Calculated properties

Ga3In4N7 (Cm), Sn at the In position (SnIn) (site 3 of 4), 1 out of 12; BEEF-vdW; calculated HOMO-LUMO energy gap ΔEHL: 0.000 eV
Pt6Ba2BGe (R-3m), O at the B position (OB), 1 out of 4; DFT (PBEsol); ΔE_sub: 0.02 eV
AlAg6 (R-3); DFT (PBEsol); average volume per atom: 16.4 Å^3/atom
In3Al2Sb5 (Imm2), (100) surface, 6.8 Å film; HSEsol; calculated band gap: 0.64 eV
CuAgBaSb2 (P4/nmm), (100) slab, d_slab = 9.4 Å; hybrid DFT (HSE06) (remark: doubtful: it includes the strain energy of another functional's geometry); E_surf: 0.65 J m⁻²
Hg5ZnS6 (P3m1), Ag substituting for Hg (site 2 of 5), 1 in 20; DFT (PBEsol) (remark: doubtful: the moment doesn't fit the electron count, so bands are partly filled on this k-mesh); total spin magnetic moment of the cell: 0.553 μ_B; largest local spin magnetic moment μ_spin: 0.067 μ_B
Al4PdIr3La2 (P-4m2), neutral Al-on-Pd antisite (AlPd), 40-atom simulation cell, with respect to the elemental phases; r2SCAN+SOC (remark: doubtful: it includes the strain energy of another functional's geometry); formation energy E_f: 1.25 eV
MnPd5S (P4/mmm), Mg substituting for Mn, 1 in 4; BLYP; near-Fermi-level density of states (DOS, window half-width ≈ 0.4 eV): 0.430 states/eV per atom; degree of spin polarisation around EF: 11.31 %; total spin magnetic moment of the cell: 14.56 μ_B; largest local spin magnetic moment μ_spin: 4.219 μ_B
La2SbSe, (11-20)-oriented film, ≈9-Å-thick layer, film plane {110} in the underlying cubic frame; SOGGA; E_vac − EF: 3.14 eV
ordered TiTa0.5Nb0.5C2 (R-3m), neutral vacant Ti site (VTi), 32-atom host supercell; BEEF-vdW; near-Fermi-level density of states (DOS, window half-width ≈ 0.4 eV): 0.267 states/eV per atom
Sc8Si3Te4Se (R-3m); vdW-DF3-opt1; near-Fermi-level density of states (DOS, window half-width ≈ 0.4 eV): 0.359 states/eV per atom
ordered In0.8Al0.2P0.6As0.4 (I-4m2); PET-OMAD-S (machine-learned potential); average volume per atom: 25.4 Å^3/atom